GGA-PBEsol run on BaSrCuO3 [Pmmn], periodic 2/2 multilayer finished: electronic DOS in a window of about ±0.4 eV centered on the Fermi energy = 0.124 states/eV per atom, near-EF spin polarization = 7.24 %